DFT results

Compound & Symmetry & Functional & Result \\
\hline
L10 GaTi & - & r2SCAN & ρλ along the worst axis 12.7 ×10⁻¹⁶ Ω m² \\
RhNiFeMo & I-4m2 & r²SCAN+SOC & magneto-crystalline anisotropy energy density K$_{MCA}$ 0.64 MJ/m³; magnetic anisotropy energy (MAE) 0.20 meV per magnetic atom; magnetic anisotropy field H$_{K}$ 2.7 T; dimensionless magnetic hardness (κ) 1.49; upper bound on (BH)_max 71 kJ/m³; spin magnetization μ₀M 0.60 T \\
V2Ni6Pd & C2/m & r2SCAN & distance between the nearest vanadium and nickel atoms 2.42 Å; minimum Ni–Ni interatomic distance 2.47 Å; distance between the nearest nickel and palladium atoms 2.54 Å \\
ZnAl2S4 & I-4 & r2SCAN & conduction-band effective mass parallel to the ab plane 0.38 m_e; electron effective mass along c 0.87 m_e \\